Simulation summary

tetragonal polymorph of ZrO2 (P42/nmc) with cerium replacing 6.25% of the host cations, in-plane cell vectors of the polar phase's (001) plane scaled by +1% biaxial strain, own orientation of lowest energy, one special quasi-random Zr30Ce2O64 cell; r2SCAN+rVV10; effective coordination number of Ce 7.3; mean bond length of Ce 2.300 Å; effective coordination number of Zr 6.1; mean bond length of Zr 2.146 Å; effective coordination number of O 3.1; mean bond length of O 2.154 Å
Ce-doped antipolar orthorhombic Pbca HfO2 with 6.25% of the cation sites occupied by Ce, in-plane cell vectors of the polar phase's (111) plane scaled by +1% biaxial strain, own orientation of lowest energy, one special quasi-random Hf30Ce2O64 cell; r2SCAN+rVV10; effective coordination number of Ce 6.8; mean bond length of Ce 2.271 Å; effective coordination number of Hf 6.8; mean bond length of Hf 2.145 Å; effective coordination number of O 3.4; mean bond length of O 2.149 Å